DFT results

r2SCAN-D4//PBE0-D3(BJ) gives the gas-phase reaction RuH2(PF3)4 → RuH(PF3)4 + H (remark: not checked against measurements) a bond dissociation enthalpy at 298 K of 307.7 kJ mol⁻¹.
B3LYP-D4/C-PCM with no outer waters predicts that [MoF(OH)(H2O)4]+ (solvent: water) (geometry: octahedral, multiplicity: 4) has a maximum harmonic vibrational wavenumber of 3809 1/cm.
optB88-vdW//r2SCAN+rVV10 predicts that HfI4 adsorbed on a full inhibitor layer of butylphosphonic acid (bound by BuPO3H2 → PC4H10O3* + ½ H2; 5.7 per nm²) on Ru (0001), bare (in-plane cell area 1.57 nm²) (remark: not checked against measurements; the reference layer relaxed to a lower form) has a molecular adsorption energy (negative if bound) of -0.71 eV.
HSE06 ΔSCF on r2SCAN+rVV10 geometries gives a surface Si atom (bonded to 3 O, and to C of the adsorbate; 1.2 Å below the adsorbate-free surface's top heavy atom) beside reacted C2H4 (inserted into a surface Si-O bond) on non-crystalline SiO2 carrying 4.1 OH per nm² of surface (at a coverage of 0.69/nm²) (remark: its lab check passed, but had no case like this; one small patch, and a learned potential made the glass; the surface is metastable, as it has a lower form; other products may be lower) a Si 2p3/2 BE (vs. E_vac of the adsorbate-free surface, one-point calibration to experiment) of 108.37 eV and a Si 2p3/2 binding energy shift relative to the substrate peak of -0.54 eV.